First-principles data

Within DD-PBE0 on HSE06 geometries, a complex of a Ba substitutional on Hf and Cu in an interstitial position in monoclinic HfO$_2$ (charge 0, spin 1/2, about C1 symmetry, nucleus: Hf with 7 O at 2.06 to 2.22 Å and 1 Cu at 2.55 Å, 2.55 Å from the atom with the most spin) (remark: hardly checked against measurements for such a metal; the isotropic part lacks core polarization) is found to have an isotropic component of the ¹⁷⁷Hf hyperfine tensor of -5.56 MHz and a ¹⁷⁷Hf anisotropic hyperfine parameter b (A∥ = a + 2b) of -0.30 MHz.